HSE06 on r2SCAN geometries predicts that an O atom (bonded to 3 Ga; 2.83 Å from the defect) at interstitial H (charge -1; as a hydroxyl; nearest metals Ga at 2.4 Å, Ga at 2.6 Å, Ga at 2.6 Å, Ga at 2.7 Å and Ga at 2.8 Å) in amorphous Ga2O3 (remark: such values missed their lab check; a learned potential made the glass; metals trap two of the electrons; includes a lasting rearrangement of the glass) has a ¹⁷O quadrupole coupling constant (C_Q) of 6.35 MHz.